Calculations on CaAs2O6 (C2/c) with r2SCAN meta-GGA yield a BTE-calculated LTC along the a axis at room temperature using r2SCAN of 1.96 W/m-K, a phonon thermal conductivity along b at room temperature from r²SCAN Boltzmann transport calculations of 1.57 W/m-K, a c-axis κ_lat at room temperature from first-principles Boltzmann transport (r²SCAN) of 3.54 W/m-K, a phonon mean free path at 50% cumulative lattice thermal conductivity at room temperature (BTE, r2SCAN) of 4.2 nm, a Tr(κ_L)/3 of the isotopically pure material at room temperature (BTE, r2SCAN functional) of 2.29 W/m-K and a proportion of heat-carrying phonon scattering due to four-phonon interactions in an r2SCAN BTE calculation at room temperature of 29.9 %.

With r²SCAN+rVV10, we obtain for InSn (P4/mmm) a total magnetic moment per atom of 0.00 μB/atom.

Calculations on SrGe3Si4 (R-3m) with Meep, on r²SCAN yield an ER of the wire-grid polarizer (WGP) at 365 nm of 54.9 dB and a wire-grid transmission for the passed polarisation at 365 nm of 56 %.

Calculations on Sc2GaAl5 (I4/mmm) (spin-orbit: if heavy) with r2SCAN meta-GGA yield a ρ_ph(300 K) along the best-conducting direction (r2SCAN, SOC-corrected where applicable) of 7.32 μΩ·cm, a r2SCAN electrical resistivity anisotropy ratio (max/min, including any SOC correction) of 1.05, a phonon-limited electrical resistivity at 77 K from the Ziman formula of 0.66 μΩ·cm, a (1/ρ)(dρ/dT) of the phonon-limited resistivity at room temperature in r2SCAN with any SOC correction of 0.402 % per K, a Drude relaxation time at room temperature (r2SCAN, with any spin-orbit correction) of 20.2 fs and a Drude plasma energy at the r2SCAN level, with any correction for the spin-orbit interaction of 5.67 eV.